Calculated properties

Al(CH3)Cl* → Al(CH3)* + Cl* on the Al-terminated Al3Ta(110) surface by rev-vdW-DF2 => Al-Cl distance in the transition state (breaking bond) 3.23 Å, magnitude of the transition state's imaginary frequency (rigid slab) 43 cm-1, net Bader charge on the adsorbate in the transition state -0.57 e, zero-point correction to the forward barrier -0.01 eV
the reaction AlHCl* → AlH* + Cl* on Al-terminated RuAl(100) by rev-vdW-DF2 => Al-Cl distance in the transition state (breaking bond) 3.50 Å, magnitude of the transition state's imaginary frequency (rigid slab) 50 cm-1, net Bader charge on the adsorbate in the transition state -1.28 e, zero-point correction to the forward barrier -0.03 eV
*Al(C2H5)2Cl → *Al(C2H5)2 + *Cl on the Al/Ir-terminated IrAl(110) facet by rev-vdW-DF2 => Al-Cl distance in the transition state (breaking bond) 2.76 Å, magnitude of the transition state's imaginary frequency (rigid slab) 76 cm-1, net Bader charge on the adsorbate in the transition state 0.35 e, zero-point correction to the forward barrier -0.02 eV
*Al(CH3)ClF → *Al(CH3)F + *Cl on the Al/Rh-terminated RhAl(110) facet by rev-vdW-DF2 => Al-Cl distance in the transition state (breaking bond) 2.53 Å, magnitude of the transition state's imaginary frequency (rigid slab) 23 cm-1, net Bader charge on the adsorbate in the transition state -0.27 e, zero-point correction to the forward barrier -0.01 eV
Al(Me-amd)Cl* → Al(Me-amd)* + Cl* on the Al/Ni-terminated NiAl(110) surface, Me-amd: N,N'-dimethylacetamidinate by rev-vdW-DF2 => Al-Cl distance in the transition state (breaking bond) 3.23 Å, magnitude of the transition state's imaginary frequency (rigid slab) 32 cm-1, net Bader charge on the adsorbate in the transition state 0.21 e, zero-point correction to the forward barrier -0.03 eV
Cl transfer from Al(N(CH3)2)2Cl* to the Al/Sc-terminated Al3Sc(111) surface to give Al(N(CH3)2)2* and Cl* by rev-vdW-DF2 => Al-Cl distance in the transition state (breaking bond) 2.81 Å, magnitude of the transition state's imaginary frequency (rigid slab) 67 cm-1, net Bader charge on the adsorbate in the transition state -0.74 e, zero-point correction to the forward barrier -0.06 eV
the reaction Al(hfac)Cl* → Al(hfac)* + Cl* on Al-terminated θ-CuAl2(001), hfac: hexafluoroacetylacetonate by rev-vdW-DF2 => Al-Cl distance in the transition state (breaking bond) 3.49 Å, magnitude of the transition state's imaginary frequency (rigid slab) 16 cm-1, net Bader charge on the adsorbate in the transition state -2.37 e, zero-point correction to the forward barrier -0.02 eV
Cl-transfer step from adsorbed AlHCl2 to the Ir(111) surface, AlHCl2* → AlHCl* + Cl* by rev-vdW-DF2 => Al-Cl distance in the transition state (breaking bond) 3.25 Å, magnitude of the transition state's imaginary frequency (rigid slab) 35 cm-1, net Bader charge on the adsorbate in the transition state 0.78 e, zero-point correction to the forward barrier -0.02 eV
elementary step *AlCl → *Al + *Cl on Ru(0001) by rev-vdW-DF2 => Al-Cl distance in the transition state (breaking bond) 2.66 Å, magnitude of the transition state's imaginary frequency (rigid slab) 123 cm-1, net Bader charge on the adsorbate in the transition state 0.57 e, zero-point correction to the forward barrier -0.01 eV
AlBrCl2* → AlBrCl* + Cl* on the Al-terminated Al3Ti(110) surface by rev-vdW-DF2 => Al-Cl distance in the transition state (breaking bond) 3.09 Å, magnitude of the transition state's imaginary frequency (rigid slab) 71 cm-1, net Bader charge on the adsorbate in the transition state -1.49 e, zero-point correction to the forward barrier -0.01 eV
the reaction AlClF2* → AlF2* + Cl* on Al-terminated γ-TiAl(110) by rev-vdW-DF2 => Al-Cl distance in the transition state (breaking bond) 3.05 Å, magnitude of the transition state's imaginary frequency (rigid slab) 80 cm-1, net Bader charge on the adsorbate in the transition state -1.46 e, zero-point correction to the forward barrier -0.02 eV